Within r²SCAN, Ti2CrCoRh2Al2 (P-4m2, #115) is found to have a 3d-projected local density of states at the Fermi level per eV per titanium atom of 0.29, a 3d-projected local density of states at the Fermi level per eV per chromium atom of 0.45, a 3d-projected local density of states at the Fermi level per eV per cobalt atom of 0.12, a 4d-projected local density of states at the Fermi level per eV per rhodium atom of 0.081 and a 3p-projected local density of states at the Fermi level per eV per aluminum atom of 0.065.
Within r²SCAN, Yb3BiRu4O14 (R-3m, #166) is found to have a 5d-projected local density of states at the Fermi level per eV per ytterbium atom of 0.026, a 4f-projected local density of states at the Fermi level per eV per ytterbium atom of 3.95, a 6s-projected local density of states at the Fermi level per eV per bismuth atom of 0.083, a 6p-projected local density of states at the Fermi level per eV per bismuth atom of 0.032, a 4d-projected local density of states at the Fermi level per eV per ruthenium atom of 0.85 and a 2p-projected local density of states at the Fermi level per eV per oxygen atom of 0.14.
Y3Mg2Ru (Cmmm, #65) was studied in r²SCAN, where its 4d-projected local density of states at the Fermi level per eV per yttrium atom equals 0.57 and its 4d-projected local density of states at the Fermi level per eV per ruthenium atom equals 0.28.
Within r²SCAN, Ca10Pt7Si3 (P63/mcm) is found to have a 3d-projected local density of states at the Fermi level per eV per calcium atom of 0.12, a 5d-projected local density of states at the Fermi level per eV per platinum atom of 0.080 and a 3p-projected local density of states at the Fermi level per eV per silicon atom of 0.28.
Within r²SCAN, Sc3HfNi2 (Pmc21) is found to have a 3d-projected local density of states at the Fermi level per eV per scandium atom of 0.89, a 5d-projected local density of states at the Fermi level per eV per hafnium atom of 0.87 and a 3d-projected local density of states at the Fermi level per eV per nickel atom of 0.34.
Within r²SCAN, Ti8TaNb6 (R-3) is found to have a 3d-projected local density of states at the Fermi level per eV per titanium atom of 1.22, a 5d-projected local density of states at the Fermi level per eV per tantalum atom of 0.60 and a 4d-projected local density of states at the Fermi level per eV per niobium atom of 0.93.
SrZn2AlGe (Imm2, #44) was studied in r²SCAN, where its 4d-projected local density of states at the Fermi level per eV per strontium atom equals 0.34, its 3d-projected local density of states at the Fermi level per eV per zinc atom equals 0.009, its 3p-projected local density of states at the Fermi level per eV per aluminum atom equals 0.22, its 4s-projected local density of states at the Fermi level per eV per germanium atom equals 0.014 and its 4p-projected local density of states at the Fermi level per eV per germanium atom equals 0.18.
Within r²SCAN, C15b NdMgNi4 is found to have a 5d-projected local density of states at the Fermi level per eV per neodymium atom of 0.24 and a 3d-projected local density of states at the Fermi level per eV per nickel atom of 0.65.